{"compound": "α-aluminum oxide", "system": "vacancy on the O sublattice, defects of charge +2, no scattering by free electrons or holes, mean over crystal directions", "method": "PBEsol (partly with r²SCAN force constants) + T-matrix and Boltzmann transport", "remark": "the same calculation in r2SCAN missed its lab check on dopants that give free carriers; the defect's scattering is probably a little low; a lower structure may have been missed; this charge state may not be the stable one", "defect density required to reduce the lattice thermal conductivity by 10% at room temperature [cm^-3]": 5e+19, "defect density required to reduce the lattice thermal conductivity by 50% at room temperature [cm^-3]": 7.2e+20}
{"compound": "B-Ta2O5", "space_group": "C2/c", "system": "Ca on Ta's site", "method": "HSE06", "remark": "a charge may not be stable", "no-phonon line energy for electron trapping by the defect in charge state -2 [eV]": 3.22, "reorganisation energy λ for electron capture by a centre of charge -2 [eV]": 1.80, "mean phonon energy ħω for electron capture at q = -2 [meV]": 56, "Huang–Rhys factor (lower bound) for electron capture in the -2 charge state": 32.4, "classical activation energy for non-radiative electron capture by a centre of charge -2 [eV]": 0.28, "E_em (radiative e⁻ capture, initial charge -2) [eV]": 1.42}